Calculated properties

Crystal; Symmetry; Case; experiment; Method; Remark; Result
CsRb2Ir3S6 (cesium rubidium iridium sulfide); Cm; (001) plane strained biaxially by -2%; -; HSE06; -; lowest zone-center optical phonon frequency (negative if imaginary) 67.00 1/cm
NbCoNiAl; F-43m; at 6 GPa; -; r2SCAN; -; lowest zone-center optical phonon frequency (negative if imaginary) 187.2 1/cm
intermetallic Sc2AuAg3; P4mm; -; -; PET-OMat-S (machine-learned potential); -; lowest zone-center optical phonon frequency (negative if imaginary) 72.57 1/cm
PbSi3 (lead silicide); P-6m2; -; -; PBEsol; -; lowest zone-center optical phonon frequency (negative if imaginary) 31.47 1/cm
PbSe2 (lead selenide); I4/mcm; [100] axis strained uniaxially by +1.5%; -; PET-OMAD-S (machine-learned potential); -; lowest zone-center optical phonon frequency (negative if imaginary) -54.17 1/cm
Pb4CGe3; P3m1; -; -; r2SCAN; -; lowest zone-center optical phonon frequency (negative if imaginary) 15.49 1/cm
Zr3Ir6Fe2Co; C2/m; -; -; PET-OMat-S (machine-learned potential); -; lowest zone-center optical phonon frequency (negative if imaginary) 75.32 1/cm
HP1-SiS2; -; P = 4 GPa; -; LDA; -; lowest zone-center optical phonon frequency (negative if imaginary) 91.86 1/cm
intermetallic TaNb2Mo5; I4/mmm; -; -; r2SCAN; -; lowest zone-center optical phonon frequency (negative if imaginary) 127.6 1/cm
B20 NiSi; P213; +2.4% uniaxial strain along [111]; -; r2SCAN; -; lowest zone-center optical phonon frequency (negative if imaginary) 116.0 1/cm
AgZnVO4 (silver zinc vanadium oxide); I-4; (100) plane strained biaxially by +1.6%; -; SevenNet-0 (machine-learned potential); -; lowest zone-center optical phonon frequency (negative if imaginary) 51.27 1/cm
Li2HgSiSe4; I-4; -; -; PBEsol; -; "lowest zone-center optical phonon frequency (negative if imaginary) 39.41 1/cm; mean clamped-ion dielectric constant 6.334; zero-frequency electronic refractive index (directional average) 2.517"
Ti4TaCo3; P4/mmm; -; -; r2SCAN; -; lowest zone-center optical phonon frequency (negative if imaginary) 70.00 1/cm
Mg5ZnTe6 (magnesium zinc telluride); P-31m; [0001] axis strained uniaxially by +2%; -; r2SCAN; -; lowest zone-center optical phonon frequency (negative if imaginary) 32.48 1/cm
ordered Cd0.2Hg0.4Zn0.4Te; Imm2; -; -; PBEsol; -; "lowest zone-center optical phonon frequency (negative if imaginary) 17.96 1/cm; Tr(κ_L)/3 at 300 K 1.543 W m⁻¹ K⁻¹; directionally averaged lattice thermal conductivity at 300 K without isotope scattering 1.560 W m⁻¹ K⁻¹"
Na2HgSiS4; I-42m; -; -; HISS; -; lowest zone-center optical phonon frequency (negative if imaginary) 52.70 1/cm
intermetallic TaW2Ru; F-43m; -; -; PET-OMat-S (machine-learned potential); -; lowest zone-center optical phonon frequency (negative if imaginary) 126.1 1/cm
YW2Si2C; P4/mmm; -; -; PBEsol; -; "lowest zone-center optical phonon frequency (negative if imaginary) 112.5 1/cm; ab-plane electron-phonon resistivity at 300 K 39.05 uOhm cm; phonon-limited resistivity along the c axis at 300 K 44.11 uOhm cm; EPC constant λ 0.695; conduction-electron mean free path at 300 K 4.017 nm"
ordered AlP0.375As0.5Sb0.125; Pm; -; -; PBEsol; -; lowest zone-center optical phonon frequency (negative if imaginary) 49.03 1/cm
InGa5BSb7; R3m; -; -; PET-OMAD-S (machine-learned potential); -; lowest zone-center optical phonon frequency (negative if imaginary) 22.28 1/cm
AlSnTe3 (aluminum tin telluride); P-31m; -; -; r2SCAN+rVV10; -; lowest zone-center optical phonon frequency (negative if imaginary) 32.04 1/cm
Mg2HgP2 (magnesium mercury phosphide); P3m1; -; -; PET-OMAD-S (machine-learned potential); -; lowest zone-center optical phonon frequency (negative if imaginary) 89.47 1/cm
intermetallic TiAg2; P4/nmm; -; -; PBEsol; -; lowest zone-center optical phonon frequency (negative if imaginary) 61.58 1/cm
Rb2VCl3F; Immm; -; -; HSE06; not the ground state; lowest zone-center optical phonon frequency (negative if imaginary) 47.24 1/cm
ordered W0.75Mo0.25S0.75Se1.25; P3m1; P = 3 GPa; -; HSE06+D3(BJ); -; lowest zone-center optical phonon frequency (negative if imaginary) 27.88 1/cm
LaSeF; P-6m2; -; -; LDA; -; lowest zone-center optical phonon frequency (negative if imaginary) 135.6 1/cm
intermetallic YPd7; Fm-3m; -; -; HSE12; -; lowest zone-center optical phonon frequency (negative if imaginary) 80.53 1/cm
TiMo2RuN2 (titanium molybdenum ruthenium nitride); Imm2; -; -; PBEsol; -; "lowest zone-center optical phonon frequency (negative if imaginary) 103.9 1/cm; EPC constant λ 0.699; conduction-electron mean free path at 300 K 2.132 nm"
intermetallic BaEu4La; P4/mmm; -; -; PBEsol; -; lowest zone-center optical phonon frequency (negative if imaginary) 31.26 1/cm
Mo2AsP; Imm2; -; -; PBEsol; -; "lowest zone-center optical phonon frequency (negative if imaginary) 132.4 1/cm; EPC constant λ 0.477; conduction-electron mean free path at 300 K 4.067 nm"
Li2GaBSe4; I-4; -; -; MACE-MPA-0 (machine-learned potential); -; lowest zone-center optical phonon frequency (negative if imaginary) 71.63 1/cm
coesite (SiO2); -; (010) plane strained biaxially by -0.5%; "unstrained SiO2 (amorphous): electronic permittivity = 2.25; unstrained SiO2 (coesite, C2/c): refractive index = 1.6 (at 589 nm)"; PBEsol; -; "lowest zone-center optical phonon frequency (negative if imaginary) 78.06 1/cm; mean clamped-ion dielectric constant 2.688; zero-frequency electronic refractive index (directional average) 1.639"